Calculated properties

formula	symmetry	system	functional	substitution energy [eV]
Ba2Se3	Cmc21	Ca substituting for Ba, 1 in 12	r2SCAN+D3(BJ)	0.6
TiSn3SSe7	Pm	Te substituting for Se (site 3 of 7), 1 in 14	r2SCAN+D3(BJ)	0.6